Computed values

- α-quartz SiO2(0001) slab with a geminal hydroxyl coverage of 9.7 OH/nm², ordered monolayer of the aminosilane C15H35NSi (O-H* + R-SiMe2(NMe2) → O-SiMe2R* + HNMe2, R = undecyl): rev-vdW-DF2 (remark: this kind of calculation missed its lab check) surface coverage that minimizes the energy per molecule (out of 1.95, 2.44 and 3.25) 1.95 molecules/nm²
- a-InGaZnO4 at a low density of 5.53 g/cm³, O vacancy (charge +1; the missing O was bonded to 2 In, 1 Ga and 1 Zn; nearest metals Ga at 1.7 Å, Zn at 2.0 Å, In at 2.5 Å, In at 2.9 Å and Ga at 3.2 Å): HSE06 on r2SCAN geometries (remark: not checked against measurements; a learned potential made the glass; this form is never the stable one in HSE06) rms width of the whole ESR spectrum from In, Ga and H hyperfine coupling 58.3 mT, root-mean-square width of the entire electron spin resonance spectrum arising from indium, gallium and hydrogen hyperfine interactions (neglecting the nucleus that broadens it most) 15.1 mT, participation ratio P of the spin distribution (~170-atom cell, whole cell = 1) 0.043
- Ru (ruthenium metal), Mo-vacancy complex (Mo_Ru–V_Ru), in the lowest form on its migration path: r²SCAN (remark: a rival form or path lies close; the same calculation in PBEsol missed its lab check) relaxation volume -2.3 Å^3
- a-In–Ga–Zn–O with cation ratio In:Ga:Zn = 1:3:2, Ga atom (neighbours O at 1.83, 1.84 and 1.89 Å; nearest metal Ga at 2.92 Å; 1.68 Å from the defect) with the most spin in its sphere at an O vacancy (charge +1; the missing O was bonded to 2 Ga and 1 Zn; nearest metals Ga at 1.7 Å, Ga at 1.7 Å, Zn at 2.6 Å, Ga at 3.3 Å and Zn at 3.5 Å): HSE06 on r2SCAN geometries (remark: not checked against measurements; a learned potential made the glass; this method's Ga and In couplings were 30 to 70% too small in two measured radicals; the isotropic part lacks core polarization; this form is never the stable one in HSE06) ⁶⁹Ga Fermi-contact hyperfine constant 2058 MHz, ⁶⁹Ga principal hyperfine coupling (smallest in magnitude) 1979 MHz, gallium-69 principal hyperfine parameter A of intermediate magnitude 1982 MHz, largest-magnitude principal value of the ⁶⁹Ga hyperfine tensor 2213 MHz
- hydroxylated monoclinic ZrO2(-111) with 4.5 bridging OH nm⁻², reaction O-H* + Si(nPr)(OMe)3 → O-Si(nPr)(OMe)2* + MeOH (Si(nPr)(OMe)3 = trimethoxy(propyl)silane), 1.33 nm² cell: ωB97M-V//r2SCAN+rVV10 (remark: r2SCAN+rVV10 missed its lab check on barriers) apparent barrier (transition state vs. separated reactants) -1.78 eV
- hydroxylated monoclinic HfO2(-111), with 2.3 terminal OH and 2.3 bridging OH per nm², N atom (in C6H17HfN2; bonded to 2 C and Hf, and to Hf of the surface) of the adsorbed product of the step O-Hf(NEtMe)3* → O-HfH(NEtMe)2* + MeN=CHMe (earlier: Hf(NEtMe)4 binds at O-H and loses NEtMe as HNEtMe), coverage 0.76 per nm²: r2SCAN ΔSCF on r2SCAN+rVV10 geometries (remark: not checked against measurements; the product may have lower forms) N 1s BE shift with respect to N attached to 2 C and one Hf in gas-phase tetrakis(ethylmethylamino)hafnium 0.21 eV, N 1s initial-state shift vs. N bonded to 2 C and Hf in TEMAHf vapor 1.19 eV, screening part of the N 1s CLS (ref. N bonded to 2 C and Hf in TEMAH gas) -0.98 eV
- a Si dangling bond (backed by two Si and one O) with P in place of the Si near the interface of HfO2/SiO2 on Si(001), 0.5 Å into the Si from interface 4, the lower (001) face of Si against SiO2: HISS (remark: one site in one model; shallow levels aren't counted) q for all E_F within the Si band gap 0.00 e
- pair of neutral Y and Re atoms in vacuum, lowest electronic state found, classical scattering by the repulsive part of the potential, Y striking Re at rest, by laboratory energy: scalar-relativistic r2SCAN (remark: not checked against measurements) nuclear stopping cross-section ε_n at an incident energy of 148 eV 310 eV Å², nuclear stopping cross-section ε_n at an incident energy of 443 eV 624 eV Å², nuclear stopping cross-section ε_n at an incident energy of 1477 eV 1220 eV Å², nuclear stopping cross-section ε_n at an incident energy of 4432 eV 2030 eV Å²
- beta-Si3N4 (P63/m), Cd on Si's site, in its lowest form at each charge: r²SCAN (remark: not checked against measurements) defect relaxation volume in charge state -2 at E_F = E_VBM 16.2 Å^3, relaxation volume in charge state -2 with the Fermi level at the conduction band minimum 11.6 Å^3, formation energy shift per percent of tensile biaxial (001) strain, q = -2, at E_F = E_V -367 meV/%, dE_f/dε for uniaxial stress ∥ [100] (ε > 0 in tension, q = -2, E_F = E_VBM, min. over orientations) -154 meV/%, upper limit over orientations of the formation energy vs. tensile strain slope, uniaxial stress along [100], charge -2, Fermi energy at the valence band edge -46 meV/%
- Al3Ni2La5 (Cmcm), r2SCAN structure, axes b < c < a: LAK a-axis ρ₀λ figure of merit in the constant-mean-free-path approximation 29.9 ×10⁻¹⁶ Ω m², product of bulk resistivity and electron mean free path for current along b, with constant mean free path 34.7 ×10⁻¹⁶ Ω m², product of bulk resistivity and electron mean free path for current along c, with constant mean free path 23.7 ×10⁻¹⁶ Ω m², resistivity-mean free path product ρλ in the constant-λ approximation (from the orientationally averaged conductivity) 28.7 ×10⁻¹⁶ Ω m²
- the aqueous cleavage of the Si-O bond of Si(OH)2F-OSiH3 (a cluster model of SiO2) by F⁻ with NH4⁺, 3 further explicit waters, etchant at 1 mol/L, its parts already together, associative path: r2SCAN-D4/SMD//B3LYP-D4 (remark: this method missed its lab check) ΔG‡(25 °C, largest rise from reactants or any earlier minimum) 51.4 kJ mol⁻¹, common logarithm of the transition-state theory (TST) rate per bond per second with 1 molar pre-associated etchant at 25 °C 3.8
- TaAs (tantalum arsenide) (I4_1md), free-standing (112) nanofilm (thickness 1.12 nm), 10 atomic layers, unlike faces with the top one Ta-terminated, 300 K, current along [11-1]: PBEsol on rescaled r2SCAN geometries (remark: not checked against measurements; functionals differ widely on its moments) ballistic conductance per unit width 2.86 G₀/nm, ballistic conductance per unit area 0.198 ×10¹⁵ S/m², ballistic conductance per unit area relative to bulk 7.94, bulk-normalized conductivity (CRTA, same τ as bulk) 3.83